Calculated properties

crystal & symmetry & system & functional & min. optical phonon freq. at Γ (imag. as negative) [cm-1] \\
\hline
ordered KCl$_{0.5}$Br$_{0.5}$ & R$\bar{3}$m, #166 & uniaxial [11$\bar{2}$0] strain of +1.5% & vdW-DF-cx & 87.12 \\